Computed values

crystal & system & method & remark & bond length In-O [Å] & bond length In-C [Å] & shortest bond length In-O (to the surface) [Å] & longest bond length In-O (to the surface) [Å] & height above the adsorbate-free surface's top heavy atom [Å] \\
\hline
hydroxylated bixbyite In2O3(111), with 3.4 bridging OH per nm² & In atom (in CH4InO; bonded to O and C, and to 2 O of the surface) of the adsorbed product of the step O-InMe2* + H2O → O-InMe(OH)* + CH4 (earlier: InMe3 binds at O-H and loses Me as CH4), coverage 0.56 per nm² & r2SCAN+rVV10 & the product may have lower forms & 2.07 & 2.14 & 2.07 & 2.15 & 1.6 \\